At the r²SCAN+rVV10 level, a short-circuited Pt(111)/wurtzite AlN(0001)/Pt(111) capacitor (8 cation planes thick, fcc Pt strained to fit the film, abrupt single-domain model, with 1/3 N removed for each outermost cation at its top interface, polarized toward the top interface, at the interface that the polarization points toward) (remark: not checked against measurements; an electrode reconstructed) shows an Al(film)–Pt(electrode) contacts per unit interface area of 24.0 per nm², a minimum d(Al–Pt) across the interface (film Al, electrode Pt) of 2.39 Å and a mean contact distance d(Al_film–Pt_electrode) of 2.41 Å.